DFT results

Task: estimate the HISS result for the fluorine-on-oxygen substitutional defect in InGaZnO4 (amorphous, low density, 5.53 g/cm³) (O site originally coordinated by Ga (1.83 Å), two Zn (1.98 and 2.49 Å) and In (2.16 Å)) (remark: a learned potential made the glass; not checked against measurements; one site in one model).
Answer: Fermi level, counted upwards from the conduction band minimum, at which the ion takes two electrons and parts into a neutral O vacancy and a distant ion (charge +1) 0.36 eV

Task: estimate the DFT-r2SCAN result for the F_O defect in amorphous In2O3 (site: O, original coordination: 4 In (2.12, 2.13, 2.26, 2.36 Å)) (remark: a learned potential made the glass; not checked against measurements; one site in one model).
Answer: Fermi level, counted upwards from the conduction band minimum, at which the ion takes two electrons and parts into a neutral O vacancy and a distant ion (charge +1) 0.89 eV